Simulation summary

AuCu4Zr in F-43m, +0.8% isotropic strain within the (111) plane by r2SCAN => lowest optical phonon at the zone centre (negative if imaginary) 102.0 cm⁻¹
Cl3HHg in P-1 by rVV10 => volume 25 Å³ per atom